DFT results

[r2SCAN meta-GGA] rock-salt ScN in Fm-3m, neutral Sc vacancy, 32-atom cell, Sc-rich (remark: doubtful): ΔE_f = 10.19 eV
[PBE+D3(BJ)] InN in F-43m, neutral In vacancy, 32-atom cell, N-rich (remark: doubtful: it includes the strain energy of another functional's geometry): ΔE_f = 6.49 eV